Simulation summary

When the Ir(EtCp)(COD)/H2O thermal ALD process for Ir on Ir(100) (doses: 10 Pa for 2 s then 100 Pa for 10 s, with 5 s purges, cod: 1,5-cyclooctadiene) is calculated with a mean-field microkinetic model on r²SCAN+rVV10//rev-vdW-DF2 (worse than guessing on published processes) (remark: this model missed its lab check; the model has no sink for the precursor's carbon, so any that stays limits growth; self-limited growth; the cycles swing, perhaps falsely, and their mean is taken), the net number of Ir atoms deposited per unit area per cycle at 300 °C is 0.25 atoms/nm².